Computed values

K5AuO2S (P4/mmm) was studied in HSE03+SOC, where its elastic Debye temperature equals 222.4 K. SrCaNCl (#187) was studied in PET-MAD-S 1.6 (machine-learned potential), where its elastic Debye temperature equals 379.2 K. Within PET-OMat-S (machine-learned potential), Au3AlGa2Se6 (#12) is found to have an elastic Debye temperature of 155.3 K. Within GGA-PBEsol, ZnGePAs (Cc) is found to have an elastic Debye temperature of 367.9 K. GaAlNP (#26) was studied in PET-OMAD-S (machine-learned potential), where its elastic Debye temperature equals 540.4 K. Within GGA-PBEsol, CaPd2Sn (#166) is found to have an elastic Debye temperature of 243.1 K. CsLi2Sb (#166) was studied in GGA-PBEsol, where its elastic Debye temperature equals 192.8 K. Within SevenNet-0 (machine-learned potential), LaScAg2F8 (I4/mmm) is found to have an elastic Debye temperature of 262.4 K.